Simulation summary

With r²SCAN, we obtain for K₂NHS₂O₆ (space group C2/c, no. 15) an occupation n_3p per K atom of 6.0, a DOS-weighted average of E − E_VBM over occupied K 3p states of -11.17 eV, an occupation n_2p per N atom of 4.3, a DOS-weighted average of E − E_VBM over occupied N 2p states of -4.71 eV, an occupation n_1s per H atom of 0.5 and a DOS-weighted average of E − E_VBM over occupied H 1s states of -8.00 eV.
Calculations on RaSrSiS4 (space group P21/m) with r2SCAN+rVV10 yield an occupation n_3p per Si atom of 2.3, an occupation n_3p per S atom of 5.1 and a DOS-weighted average of E − E_VBM over occupied S 3p states of -1.70 eV.